Calculated properties

At the Tersoff (force field) level, silica (SiO<sub>2</sub>) (Pna2<sub>1</sub>, No. 33) (uniaxially strained by +1.5% along [001]) shows a strain energy of 1.031 meV per atom and a uniaxial stress (tension positive) of 1.417 GPa.

At the DFT (PBEsol) level, InGa4Sb5 (R3m) (+2% biaxial strain in the (0001) plane) shows a strain energy of 7.017 meV per atom and a mean in-plane stress σ<sub>∥</sub> (positive = tensile) of 1.905 GPa.

According to DFT (PBEsol), Y2Ni2BiSb (R3m) (+3% biaxial strain in the (0001) plane, other dimensions held) has a strain energy of 24.00 meV per atom and a mean in-plane stress σ<sub>∥</sub> (positive = tensile) of 5.738 GPa.

At the PET-OMat-S (machine-learned potential) level, ordered WGe<sub>0.25</sub>Si<sub>1.75</sub> (Pm, No. 6) ([100], [010] shear strain component = +1.8%) shows a strain energy of 2.051 meV per atom and a shearing stress (τ) of 2.645 GPa.

At the revPBE level, AuCu<sub>2</sub> intermetallic (P-3m1, No. 164) (uniaxially strained by -3% along [0001]) (remark: doubtful) shows a strain energy of 6.243 meV per atom.

According to GFN1-xTB (tight binding), TaW<sub>7</sub> intermetallic (C2/m, No. 12) ((001) biaxial strain, ε = -1.5%) has a strain energy of 16.14 meV per atom and a mean in-plane stress σ<sub>∥</sub> (positive = tensile) of -11.00 GPa.

At the GFN1-xTB (tight binding) level, the lithium bismuth indium telluride LiBi<sub>8</sub>InTe<sub>14</sub> (P2/m, No. 10) (uniaxially strained by -1.5% along [010]) shows a strain energy of 0.609 meV per atom and a uniaxial stress (tension positive) of -0.450 GPa.

At the GFN1-xTB (tight binding) level, ordered Si<sub>0.5</sub>Ge<sub>0.5</sub> (P3m1, No. 156) (uniaxially strained by +2% along [0001], zero transverse strain) shows a strain energy of 3.983 meV per atom and a uniaxial stress (tension positive) of 2.710 GPa.